Simulation summary

We ran TM on sinoite (Si$_{2}$N$_{2}$O) ([100]–[001] shear strain: +1.2%) and found that its energy relative to the unstrained cell is 0.316 meV/atom and its shear stress is 0.694 GPa.
When Zr$_{2}$Pd$_{2}$InP in I$\bar{4}$2d (under biaxial strain of +2.25% in the (100) plane, other dimensions fixed) is calculated with PET-MAD-S 1.6 (machine-learned potential), the energy relative to the unstrained cell is 15.81 meV/atom and the mean in-plane stress, positive in tension is 5.392 GPa.
We ran PBEsol on Hg8SeTe7 in Pmm2 (-1.2% biaxial strain in the (001) plane) and found that its energy relative to the unstrained cell is 1.145 meV/atom and its mean in-plane stress, positive in tension is -0.462 GPa.
We ran PBEsol on Li5HCl4 in I4/mmm (+2% uniaxial strain along [110]) and found that its energy relative to the unstrained cell is 0.826 meV/atom and its uniaxial stress, positive in tension is 0.971 GPa.
When In$_{3}$Sc$_{2}$N$_{5}$ in C2/m (ε_[001] = +3%, uniaxial) is calculated with PET-OMAD-S (machine-learned potential), the energy relative to the unstrained cell is 9.983 meV/atom and the uniaxial stress, positive in tension is 8.918 GPa.
We ran EAM (force field) on Co$_{3}$Ni$_{7}$ in Amm2 (ε_[100] = +2%, uniaxial) and found that its energy relative to the unstrained cell is 3.871 meV/atom and its uniaxial stress, positive in tension is 5.820 GPa.
We ran PET-OMat-S (machine-learned potential) on BaLa$_{2}$Ir in R$\bar{3}$m (-0.5% (0001) biaxial strain) and found that its energy relative to the unstrained cell is 0.359 meV/atom and its mean in-plane stress, positive in tension is -0.283 GPa.
When chalcopyrite MgSiAs$_{2}$ ([100]–[001] shear strain: +2.25%) is calculated with MACE-MPA-0 (machine-learned potential), the energy relative to the unstrained cell is 1.432 meV/atom and the shear stress is 0.848 GPa.
When V$_{2}$CAs$_{2}$ in R$\bar{3}$m (-0.75% (0001) biaxial strain) is calculated with r2SCAN+D3(BJ), the energy relative to the unstrained cell is 1.583 meV/atom and the mean in-plane stress, positive in tension is -2.293 GPa.
We ran PET-OMat-S (machine-learned potential) on Hf$_{4}$Al$_{3}$ in P6/mmm (+4.5% (0001) biaxial strain) and found that its energy relative to the unstrained cell is 44.36 meV/atom and its mean in-plane stress, positive in tension is 7.835 GPa.
We ran PET-OMAD-S+D3(BJ) (machine-learned potential) on Ga$_{8}$TeSe$_{4}$S$_{3}$ in P3m1 (-1.6% (0001) biaxial strain) and found that its energy relative to the unstrained cell is 4.498 meV/atom and its mean in-plane stress, positive in tension is -2.084 GPa.
We ran MACE-MPA-0 (machine-learned potential) on Mn$_{5}$CuGe$_{2}$ in Amm2 (ε_[010] = -2%, uniaxial) and found that its energy relative to the unstrained cell is 2.220 meV/atom and its uniaxial stress, positive in tension is -2.969 GPa.